r2SCAN predicts that tetragonal TaNbMn2 (space group P4/mmm, tetragonal) has a shear modulus of 118 GPa, a Young's modulus (Y) of 304 GPa, a lateral contraction ratio ν of 0.29, a crystal density of 11.2 g/cm3, a B of 243 GPa and a universal anisotropy index A^U of 0.60.

r2SCAN gives rhombohedral NaSr3NbO6 (space group R-3c, rhombohedral) a shear modulus of 57.0 GPa, a Young's modulus (Y) of 144 GPa, a lateral contraction ratio ν of 0.26, a crystal density of 4.93 g/cm3, a B of 101 GPa and a universal anisotropy index A^U of 0.08.

r2SCAN gives AgCuOS (space group P21/m) a shear modulus of 22.3 GPa, a Young's modulus (Y) of 61.1 GPa, a lateral contraction ratio ν of 0.37, a crystal density of 6.00 g/cm3, a B of 72.9 GPa and a universal anisotropy index A^U of 5.6.

r2SCAN+U gives monoclinic BaMnP2O7 (space group P2_1/c, monoclinic) a shear modulus of 32.3 GPa, a Young's modulus (Y) of 82.3 GPa, a lateral contraction ratio ν of 0.27, a crystal density of 3.92 g/cm3, a B of 59.1 GPa and a universal anisotropy index A^U of 0.50.

r2SCAN predicts that hexagonal TmNiIn (space group P-62m, hexagonal) has a shear modulus of 34.3 GPa, a Young's modulus (Y) of 92.3 GPa, a lateral contraction ratio ν of 0.34, a crystal density of 9.86 g/cm3, a B of 98.5 GPa and a universal anisotropy index A^U of 1.3.

r2SCAN gives YMg9Ag3 (space group C2/m) a shear modulus of 26.9 GPa, a Young's modulus (Y) of 68.9 GPa, a lateral contraction ratio ν of 0.28, a crystal density of 3.80 g/cm3, a B of 52.9 GPa and a universal anisotropy index A^U of 0.56.

r2SCAN gives tetragonal TiMn2Al5 (space group I4/mmm, tetragonal) a shear modulus of 95.1 GPa, a Young's modulus (Y) of 222 GPa, a lateral contraction ratio ν of 0.17, a crystal density of 4.18 g/cm3, a B of 112 GPa and a universal anisotropy index A^U of 0.12.

r2SCAN predicts that tetragonal CaRuSi (space group P4/nmm, tetragonal) has a shear modulus of 48.0 GPa, a Young's modulus (Y) of 118 GPa, a lateral contraction ratio ν of 0.23, a crystal density of 4.68 g/cm3, a B of 63.2 GPa and a universal anisotropy index A^U of 1.5.

r2SCAN+rVV10 predicts that monoclinic Mn2TaSe6 (space group C2/m, monoclinic) has a shear modulus of 21.9 GPa, a Young's modulus (Y) of 54.5 GPa, a lateral contraction ratio ν of 0.25, a crystal density of 6.43 g/cm3, a B of 30.8 GPa and a universal anisotropy index A^U of 2.5.

r2SCAN gives tetragonal SrPdCuGa2 (space group P4/nmm, tetragonal) a shear modulus of 26.2 GPa, a Young's modulus (Y) of 69.8 GPa, a lateral contraction ratio ν of 0.33, a crystal density of 6.89 g/cm3, a B of 67.3 GPa and a universal anisotropy index A^U of 2.6.

r2SCAN predicts that TiVAl (space group P63/mmc) has a shear modulus of 85.7 GPa, a Young's modulus (Y) of 206 GPa, a lateral contraction ratio ν of 0.20, a crystal density of 4.47 g/cm3, a B of 113 GPa and a universal anisotropy index A^U of 0.12.

r2SCAN predicts that trigonal Y2Pt12Si7 (space group P-3, trigonal) has a shear modulus of 60.9 GPa, a Young's modulus (Y) of 166 GPa, a lateral contraction ratio ν of 0.36, a crystal density of 13.6 g/cm3, a B of 197 GPa and a universal anisotropy index A^U of 0.17.

r2SCAN predicts that tetragonal Sr2MnRh3Ge4 (space group P-4m2, tetragonal) has a shear modulus of 30.1 GPa, a Young's modulus (Y) of 81.8 GPa, a lateral contraction ratio ν of 0.36, a crystal density of 7.21 g/cm3, a B of 96.1 GPa and a universal anisotropy index A^U of 1.2.

r2SCAN predicts that Ca2MgIn (space group Fm-3m) has a shear modulus of 21.9 GPa, a Young's modulus (Y) of 53.7 GPa, a lateral contraction ratio ν of 0.23, a crystal density of 3.14 g/cm3, a B of 33.0 GPa and a universal anisotropy index A^U of 3.0.

r2SCAN predicts that orthorhombic SrFe2PN (space group Cmcm, orthorhombic) has a shear modulus of 81.1 GPa, a Young's modulus (Y) of 195 GPa, a lateral contraction ratio ν of 0.20, a crystal density of 5.60 g/cm3, a B of 107 GPa and a universal anisotropy index A^U of 0.31.

r2SCAN gives orthorhombic CdZnS2 (space group Pna2_1, orthorhombic) a shear modulus of 24.4 GPa, a Young's modulus (Y) of 65.5 GPa, a lateral contraction ratio ν of 0.34, a crystal density of 4.51 g/cm3, a B of 68.7 GPa and a universal anisotropy index A^U of 0.19.

r2SCAN+U predicts that trigonal Sr3Fe3TaSi2O14 (space group P321, trigonal) has a shear modulus of 37.4 GPa, a Young's modulus (Y) of 99.7 GPa, a lateral contraction ratio ν of 0.33, a crystal density of 4.79 g/cm3, a B of 97.1 GPa and a universal anisotropy index A^U of 0.51.

r2SCAN predicts that NaZnAsO4 (space group P63) has a shear modulus of 24.3 GPa, a Young's modulus (Y) of 61.3 GPa, a lateral contraction ratio ν of 0.26, a crystal density of 3.96 g/cm3, a B of 40.2 GPa and a universal anisotropy index A^U of 0.37.

r2SCAN gives orthorhombic CuAl3 (space group Pnma, orthorhombic) a shear modulus of 48.5 GPa, a Young's modulus (Y) of 126 GPa, a lateral contraction ratio ν of 0.30, a crystal density of 3.96 g/cm3, a B of 102 GPa and a universal anisotropy index A^U of 0.17.

r2SCAN predicts that tetragonal CaRhZnGe2 (space group I-4m2, tetragonal) has a shear modulus of 37.5 GPa, a Young's modulus (Y) of 99.1 GPa, a lateral contraction ratio ν of 0.32, a crystal density of 6.47 g/cm3, a B of 91.3 GPa and a universal anisotropy index A^U of 0.30.

r2SCAN gives Sr2Pd2Ga3 (space group C2/m) a shear modulus of 29.5 GPa, a Young's modulus (Y) of 76.9 GPa, a lateral contraction ratio ν of 0.30, a crystal density of 6.42 g/cm3, a B of 63.6 GPa and a universal anisotropy index A^U of 1.4.

r2SCAN gives La3RhAl3Si2 (space group P-62m) a shear modulus of 45.9 GPa, a Young's modulus (Y) of 116 GPa, a lateral contraction ratio ν of 0.26, a crystal density of 5.48 g/cm3, a B of 78.7 GPa and a universal anisotropy index A^U of 1.1.

r2SCAN+rVV10 gives hexagonal SrPdTe (space group P-6m2, hexagonal) a shear modulus of 27.2 GPa, a Young's modulus (Y) of 71.3 GPa, a lateral contraction ratio ν of 0.31, a crystal density of 6.76 g/cm3, a B of 58.7 GPa and a universal anisotropy index A^U of 0.47.

r2SCAN gives tetragonal CaPd4As3 (space group P4/mmm, tetragonal) a shear modulus of 29.5 GPa, a Young's modulus (Y) of 81.3 GPa, a lateral contraction ratio ν of 0.38, a crystal density of 7.90 g/cm3, a B of 112 GPa and a universal anisotropy index A^U of 0.58.

r2SCAN predicts that hexagonal Sr3PdSn3Ge2 (space group P-62m, hexagonal) has a shear modulus of 19.9 GPa, a Young's modulus (Y) of 53.2 GPa, a lateral contraction ratio ν of 0.33, a crystal density of 6.14 g/cm3, a B of 53.0 GPa and a universal anisotropy index A^U of 3.2.

r2SCAN gives tetragonal Ti2Ni2Rh (space group P4/mbm, tetragonal) a shear modulus of 62.6 GPa, a Young's modulus (Y) of 170 GPa, a lateral contraction ratio ν of 0.36, a crystal density of 7.91 g/cm3, a B of 195 GPa and a universal anisotropy index A^U of 0.52.

r2SCAN gives monoclinic MgPd4Pt2 (space group C2/m, monoclinic) a shear modulus of 63.1 GPa, a Young's modulus (Y) of 170 GPa, a lateral contraction ratio ν of 0.35, a crystal density of 13.2 g/cm3, a B of 183 GPa and a universal anisotropy index A^U of 0.99.

r2SCAN predicts that LiIrGa2 (space group Fm-3m) has a shear modulus of 42.6 GPa, a Young's modulus (Y) of 116 GPa, a lateral contraction ratio ν of 0.36, a crystal density of 10.3 g/cm3, a B of 142 GPa and a universal anisotropy index A^U of 7.5.

r2SCAN+rVV10 predicts that triclinic C24H22K2O12P4 (space group P-1, triclinic) has a shear modulus of 7.9 GPa, a Young's modulus (Y) of 21.1 GPa, a lateral contraction ratio ν of 0.34, a crystal density of 1.81 g/cm3, a B of 15.3 GPa and a universal anisotropy index A^U of 4.5.

r2SCAN gives tetragonal Sc2FeNiC (space group P4/mmm, tetragonal) a shear modulus of 69.5 GPa, a Young's modulus (Y) of 175 GPa, a lateral contraction ratio ν of 0.26, a crystal density of 4.90 g/cm3, a B of 122 GPa and a universal anisotropy index A^U of 1.2.

r2SCAN gives PtGaGe (space group F-43m) a shear modulus of 24.0 GPa, a Young's modulus (Y) of 67.8 GPa, a lateral contraction ratio ν of 0.42, a crystal density of 10.5 g/cm3, a B of 133 GPa and a universal anisotropy index A^U of 0.11.

r2SCAN gives tetragonal FeGa3 (iron trigallide) (space group P4_2/mnm, tetragonal) a shear modulus of 75.3 GPa, a Young's modulus (Y) of 186 GPa, a lateral contraction ratio ν of 0.24, a crystal density of 7.08 g/cm3, a B of 117 GPa and a universal anisotropy index A^U of 0.35.